Calculated properties

1. Sc5Ge3 (space group P63/mcm): vdW-DF2 heat of formation -0.7 eV/atom
2. CeMoO4Cl (space group Pc): PBE0 heat of formation -2.6 eV/atom
3. natrotantite (Na2Ta4O11): r²SCAN heat of formation -3.0 eV/atom
4. half-Heusler HfPtSn: AM05 heat of formation -1.0 eV/atom